Simulation summary

ordered Cd0.25Zn0.75O [No. 38], +3% biaxial strain in the (001) plane by SevenNet-l3i5+D3(BJ) (machine-learned potential) => lowest zone-center optical phonon frequency (negative if imaginary) 57.50 cm-1
molybdenum monophosphide (MoP) [No. 187] by PET-MAD-S 1.6 (machine-learned potential) => lowest zone-center optical phonon frequency (negative if imaginary) 341.9 cm-1
Th2SbN2 [No. 139], -1% biaxial strain in the (001) plane by DFT-PBEsol => lowest zone-center optical phonon frequency (negative if imaginary) 71.26 cm-1
cubic barium zirconium oxide [No. 221], +1.6% uniaxial strain along [111] by DFT (LDA) => lowest zone-center optical phonon frequency (negative if imaginary) 89.70 cm-1, ⟨ε_∞⟩ 4.930 [measured: unstrained BaZrO3 (Pm-3m): electronic permittivity = 4]